Simulation summary

crystal, space group, case, functional, density of states within about 0.4 eV of the Fermi level [states/eV per atom]
Y3Au2Al, No. 123, "neutral point defect Va_Al, 24-atom simulation cell", hybrid DFT (HSE06), 0.532